Simulation summary

## In4S3Se3 (Cm)
DFT-r2SCAN results
calculated maximum bandgap in the neighbourhood of the Fermi energy: 1.196 eV
calculated electronic gap between occupied and empty levels: 1.196 eV

## HfWO5 (Cc)
GW (G₀W₀@r2SCAN) results
calculated maximum bandgap in the neighbourhood of the Fermi energy: 3.956 eV
calculated electronic gap between occupied and empty levels: 3.956 eV

## rhombohedral GaAl6As7 (R3), neutral Al vacancy (site 1 of 2), 56-atom simulation cell
DFT-HSE06 results
calculated maximum bandgap in the neighbourhood of the Fermi energy: 1.105 eV
calculated electronic gap between occupied and empty levels: 0.625 eV
M_tot per cell: 3 Bohr magnetons
largest local magnetic moment (spin contribution): 0.340 Bohr magnetons

## orthorhombic Ca2PtO4 (Cmmm), substitutional N impurity at the O site (4-fold site), 1/16 substitution
DFT-HSE06 results
calculated maximum bandgap in the neighbourhood of the Fermi energy: 2.204 eV
calculated electronic gap between occupied and empty levels: 2.204 eV
M_tot per cell: 1 Bohr magnetons
largest local magnetic moment (spin contribution): 0.618 Bohr magnetons

## monoclinic In5GaP6 (P2), substitutional C impurity at the P site (next to 1 Ga and 3 In), 1/12 substitution
r2SCAN+rVV10 results
calculated maximum bandgap in the neighbourhood of the Fermi energy: 1.062 eV
calculated electronic gap between occupied and empty levels: 0.000 eV

## triclinic Cu2HfTe3 (P-1)
revM11 results
calculated maximum bandgap in the neighbourhood of the Fermi energy: 4.892 eV
calculated electronic gap between occupied and empty levels: 4.892 eV

## tetragonal KMg4Sb3 (P4/mmm), substitutional Cu impurity at the Mg site, 1/16 substitution
DD-r2SCANH results
calculated maximum bandgap in the neighbourhood of the Fermi energy: 0.734 eV
largest local magnetic moment (spin contribution): 0.238 Bohr magnetons

## Cs2MgFeC6N6 (Fm-3m), neutral C vacancy, 32-atom cell
DFT-PBEsol results
calculated maximum bandgap in the neighbourhood of the Fermi energy: 1.690 eV
calculated electronic gap between occupied and empty levels: 1.690 eV

## monoclinic K2AcBiSe4 (P2/m)
DFT-HSE06 results
calculated maximum bandgap in the neighbourhood of the Fermi energy: 2.359 eV
calculated electronic gap between occupied and empty levels: 2.359 eV

## HgZn7SeTe7 (Pm), neutral Se-on-Te antisite (site 7 of 7), 32-atom cell
vdW-DF3-opt1 results
calculated maximum bandgap in the neighbourhood of the Fermi energy: 0.225 eV
calculated electronic gap between occupied and empty levels: 0.225 eV

## monoclinic Hf3PtSe8 (C2/m)
evGW@r2SCAN results
remark: doubtful: the step to a band edge, which was taken from another method's bands, may not hold here
calculated maximum bandgap in the neighbourhood of the Fermi energy: 0.829 eV
calculated electronic gap between occupied and empty levels: 0.829 eV

## monoclinic SnGeBi2Se5 (Cm)
DFT-HSE06 results
calculated maximum bandgap in the neighbourhood of the Fermi energy: 0.751 eV
calculated electronic gap between occupied and empty levels: 0.751 eV

## YH2Cl (P6/mmm), Se substituting for Cl, 25% Se
TASK results
remark: doubtful
calculated maximum bandgap in the neighbourhood of the Fermi energy: 1.992 eV

## hexagonal thallium(I) orthoborate (P63/m), substitutional Ga impurity at the B site, 1/4 substitution
DFT-r2SCAN results
calculated maximum bandgap in the neighbourhood of the Fermi energy: 1.279 eV
calculated electronic gap between occupied and empty levels: 1.279 eV

## monoclinic Ge3Si (Cm)
DFT-r2SCAN results
calculated maximum bandgap in the neighbourhood of the Fermi energy: 0.700 eV
calculated electronic gap between occupied and empty levels: 0.700 eV

## LiCaCl3 (R3c), Sr substituting for Ca, 1 in 6
r2SCAN+D3(BJ)-ATM results
calculated maximum bandgap in the neighbourhood of the Fermi energy: 6.532 eV
calculated electronic gap between occupied and empty levels: 6.532 eV